| crystal | functional | remark | log10 of the forward rate constant in s⁻¹ (200 °C) | log10 of the forward rate constant in s⁻¹ (300 °C) | log10 of the forward rate constant in s⁻¹ (400 °C) | log10 of the backward rate constant in s⁻¹ (300 °C, per site at unit coverages) |
|---|---|---|---|---|---|---|
| the reaction MoO2(NH)* → MoO2N* + H* on Mo/N-terminated β-Mo2N(001) | harmonic transition-state theory on optB88-vdW//rev-vdW-DF2 | the same calculation in rev-vdW-DF2 missed its lab check on barriers | 1.0 | 3.1 | 4.7 | 2.3 |